Relaxed structures from a DFT study of N on O's site next to Si on Al's site in Al2O3 (R-3c)

They can include metastable forms, forms that only their symmetry keeps from distorting, and reference structures, such as a clean host or a free molecule. Many lattices were held, and may come from another functional. Learned potentials proposed many of the starting structures, and made any amorphous part.

A supercell with the defect (75 Al, 1 N, 113 O and 1 Si atoms, charge -1, net moment 1 μB), relaxed in HSE06:
190
Lattice="4.7596 10.9917 -4.3321 7.1393 -9.6178 -4.3321 -11.8989 -1.374 -4.3321" pbc="T T T"
Al -0.006 -0.004 -11.074
Al -0.003 -2.752 -10.591
Al -2.378 1.376 -10.598
Al 2.368 1.374 -10.579
O -3.102 -2.868 -9.752
O -0.728 -1.27 -9.758
O -3.303 0 -9.759
O -0.728 1.264 -9.754
O -3.106 2.87 -9.757
O -3.105 -5.39 -9.745
O -0.918 -4.132 -9.748
O 1.648 -2.86 -9.748
O 4.02 -1.274 -9.743
O 1.448 -0.007 -9.745
O 6.196 -0.001 -9.723
O 3.969 1.247 -9.676
O 1.64 2.864 -9.744
O -0.923 4.128 -9.744
O -3.104 5.393 -9.748
Al -4.758 -5.499 -8.905
Al 0.007 -5.51 -8.906
Al -2.377 -1.373 -8.906
Al 2.376 -1.376 -8.899
Al 7.139 -1.358 -8.915
Al -4.761 2.749 -8.925
Al -0.007 2.745 -8.901
Al 4.767 2.736 -8.916
Al -2.375 6.881 -8.904
Al -4.767 -8.248 -8.426
Al -2.372 -4.126 -8.428
Al 2.381 -4.122 -8.421
Al -4.753 0.004 -8.446
Al 0.003 -0.003 -8.432
Al 4.76 0.003 -8.413
Al 9.513 0.001 -8.424
Al -2.377 4.125 -8.425
Al 2.38 4.117 -8.422
Al -4.763 8.248 -8.422
O -3.847 -9.621 -7.581
O -6.408 -8.354 -7.575
O -1.68 -8.352 -7.582
O -4.038 -6.759 -7.58
O 0.735 -6.756 -7.592
O -6.218 -5.493 -7.579
O -1.458 -5.502 -7.583
O 3.303 -5.472 -7.565
O -4.028 -4.244 -7.588
O 0.727 -4.236 -7.584
O 5.492 -4.227 -7.58
O -6.417 -2.637 -7.594
O -1.65 -2.645 -7.581
O 3.106 -2.637 -7.579
O 7.864 -2.641 -7.573
O -3.843 -1.396 -7.626
O 0.923 -1.379 -7.583
O 5.678 -1.378 -7.573
O 10.448 -1.376 -7.574
O -6.416 -0.105 -7.598
O -1.633 -0.121 -7.62
O 3.104 -0.123 -7.566
O 7.866 -0.118 -7.573
O -4.034 1.515 -7.629
O 0.733 1.485 -7.588
O 5.482 1.489 -7.571
O 10.248 1.485 -7.58
O -1.459 2.746 -7.586
O -6.221 2.761 -7.595
O 3.298 2.754 -7.57
O 8.065 2.75 -7.573
O -4.034 4.033 -7.597
O 0.728 4.007 -7.579
O 5.484 4.016 -7.575
O -6.408 5.61 -7.583
O -1.649 5.612 -7.582
O 3.111 5.601 -7.581
O 0.929 6.846 -7.579
O -3.836 6.876 -7.584
O -6.41 8.129 -7.583
O -1.657 8.142 -7.592
O -4.054 9.725 -7.569
Al -4.749 -2.762 -6.764
Al -7.149 1.387 -6.754
Al 7.138 1.374 -6.751
Al -7.141 -6.87 -6.742
Al -2.389 -6.871 -6.737
Al 2.385 -6.852 -6.707
Al 0 -2.751 -6.738
Al 4.758 -2.748 -6.739
Al 9.518 -2.749 -6.741
Al -2.383 1.349 -6.733
Al 2.377 1.374 -6.741
Al -4.758 5.511 -6.737
Al 0.002 5.49 -6.734
Al 4.761 5.498 -6.742
Al -2.406 9.613 -6.698
Al -4.762 -5.493 -6.253
Al -0.003 -5.5 -6.261
Al 4.762 -5.497 -6.256
Al -7.169 -1.372 -6.289
Al -2.375 -1.372 -6.25
Al 2.375 -1.373 -6.255
Al 7.141 -1.377 -6.263
Al -9.52 2.743 -6.253
Al -0.005 2.747 -6.255
Al -4.73 2.785 -6.297
Al 4.754 2.751 -6.266
Al -2.375 6.871 -6.259
Al 2.381 6.868 -6.252
Al 7.143 6.873 -6.258
O -5.48 -1.463 -5.5
N -3.127 0.126 -5.458
O -5.663 1.37 -5.495
O 4.031 -9.744 -5.402
O 1.656 -8.115 -5.388
O 6.407 -8.128 -5.415
O -0.926 -6.876 -5.419
O 3.848 -6.826 -5.362
O -3.11 -5.61 -5.416
O 1.643 -5.595 -5.412
O 6.415 -5.604 -5.415
O -5.489 -3.993 -5.418
O -0.729 -4.016 -5.416
O 4.034 -4.003 -5.41
O -3.31 -2.767 -5.421
O 1.462 -2.752 -5.416
O -8.062 -2.741 -5.42
O 6.219 -2.748 -5.411
O -10.248 -1.484 -5.416
O -0.712 -1.498 -5.418
O 4.028 -1.485 -5.415
O -7.857 0.109 -5.411
O 1.646 0.112 -5.412
O 6.407 0.113 -5.426
O -10.442 1.371 -5.416
O -0.901 1.388 -5.417
O 3.832 1.375 -5.416
O -7.857 2.621 -5.417
O 1.652 2.637 -5.415
O 6.406 2.638 -5.427
O -3.113 2.687 -5.43
O -5.486 4.236 -5.423
O -0.725 4.243 -5.416
O 4.029 4.235 -5.412
O -3.302 5.506 -5.415
O 1.46 5.492 -5.411
O 6.218 5.5 -5.421
O -0.725 6.763 -5.418
O 4.037 6.754 -5.413
O 1.679 8.324 -5.366
O 6.414 8.357 -5.414
O 3.848 9.614 -5.409
Si -4.71 0.009 -4.902
Al 4.742 -8.251 -4.588
Al -2.379 -4.125 -4.569
Al 2.38 -4.122 -4.571
Al -9.521 0.001 -4.564
Al -0.018 0.007 -4.573
Al 4.761 0.001 -4.589
Al -2.379 4.121 -4.566
Al 2.378 4.121 -4.572
Al 4.76 8.245 -4.57
Al 2.377 -6.876 -4.087
Al -4.735 -2.738 -4.054
Al 0 -2.745 -4.092
Al 4.757 -2.749 -4.096
Al -2.431 1.347 -4.089
Al 2.371 1.373 -4.099
Al 0.001 5.5 -4.09
Al 4.759 5.5 -4.097
Al -7.134 1.339 -4.041
O 3.297 0.001 -3.253
O -1.648 2.868 -3.254
O 3.104 2.858 -3.252
O 3.102 -5.376 -3.241
O 0.923 -4.117 -3.248
O -1.642 -2.872 -3.243
O 3.108 -2.856 -3.248
O 0.734 -1.264 -3.249
O -1.439 -0.006 -3.235
O 0.734 1.264 -3.245
O 0.924 4.122 -3.248
O 3.11 5.382 -3.247
O -4.011 -1.386 -3.12
O -6.381 0.051 -3.063
O -3.96 1.354 -3.116
Al -2.375 -1.379 -2.386
Al 2.371 -1.376 -2.406
Al -0.008 2.747 -2.414
Al -4.777 0.004 -2.062
Al -0.006 0.002 -1.929
